First-principles data

Task: estimate the HSE06 on r2SCAN geometries result for an O atom (bonded to 4 In at 2.08 to 2.34 Å) in amorphous In-Zn oxide (In:Zn = 5:1) (defect-free, quenched sample 2) (remark: such values missed their lab check; a learned potential made the glass).
Answer: ¹⁷O NMR quadrupolar coupling parameter C_Q 2.86 MHz

Task: estimate the LAK on r2SCAN geometries result for an O atom (bonded to 2 In, 1 Ga and 1 Zn; 3.83 Å from the defect) at interstitial H (charge +1; as a hydroxyl; nearest metals In at 2.6 Å, Zn at 2.6 Å, In at 2.6 Å, Ga at 2.7 Å and Zn at 2.9 Å) in a-InGaZnO$_{4}$ model prepared by cooling at 3 K/ps (remark: such values missed their lab check; a learned potential made the glass; includes a lasting rearrangement of the glass).
Answer: ¹⁷O NMR quadrupolar coupling parameter C_Q -2.32 MHz